Calculated properties

Within SCC-DFTB (tight binding), a hcp Ag(0001) slab (t_film = 7.1 Å) is found to have a mean density of states in a window of roughly ±0.2 eV centred on E_F of 0.369 states/eV per atom.

Within DFT (PBEsol), an orthorhombic PtPdGeSi(100) slab (space group Pmn21, No. 31) (t_film = 7.2 Å) is found to have a mean density of states in a window of roughly ±0.2 eV centred on E_F of 0.435 states/eV per atom.

Within DFT (PBE), a trigonal MnNiSeTe(11-20) slab (space group P3m1, No. 156) (t_film = 3.9 Å) (remark: doubtful) is found to have a mean density of states in a window of roughly ±0.2 eV centred on E_F of 0.639 states/eV per atom, an electron spin polarization in an energy window around E_F of 77.90 % and a maximum local spin moment of 3.705 μB.

Within DFT (PBE), a hexagonal MnPdGe(10-10) slab (space group P-62m, No. 189) (t_film = 10.0 Å) is found to have a mean density of states in a window of roughly ±0.2 eV centred on E_F of 0.471 states/eV per atom, an electron spin polarization in an energy window around E_F of -36.04 % and a maximum local spin moment of 3.453 μB.